Calculated properties

wurtzite gallium nitride, pair made of a F-for-N substitution and an As-for-N substitution, charge +1, spin 1/2, about C1 symmetry, nucleus: Ga with 3 N at 1.92 to 1.94 Å, 2.9 Å from the atom with the most spin by r²SCAN on HSE06 geometries (remark: this charge is never the stable one) -> ⁶⁹Ga quadrupole coupling constant 61.3 MHz, atomic spin population (Voronoi partitioning) 0.148 electrons
amorphous phase of In-Ga-Zn-O with 1:2:1 cation stoichiometry, O atom (bonded to 1 In and 2 Ga at 1.84 to 2.41 Å), no defects, quench #5 by HSE06 on r²SCAN geometries (remark: such values missed their lab check; a learned potential made the glass) -> oxygen-17 quadrupolar coupling C_Q 5.59 MHz
single Zr atom adsorbed on W(100) by transition-state theory on PBEsol with r²SCAN+rVV10's prefactor (remark: the same calculation in r2SCAN+rVV10 missed its lab check on barriers) -> k$_{hop}$ per path along the easiest direction (T = 25 °C) 1.4e-08 s⁻¹, k$_{hop}$ per path along the easiest direction (T = 100 °C) 0.00017 s⁻¹, k$_{hop}$ per path along the easiest direction (T = 250 °C) 8.1 s⁻¹, k$_{hop}$ per path along the easiest direction (T = 400 °C) 3100 s⁻¹
gas-phase ion-pair formation e⁻ + CrO2H(NMe2) → CrO2H⁻ + NMe2⁺ (rearranged) + e⁻ by PBE0-D3(BJ)//ωB97X-D3(BJ) (remark: not checked against measurements; the double hybrid and the other functionals disagree) -> thermodynamic threshold (T = 0 K) 5.90 eV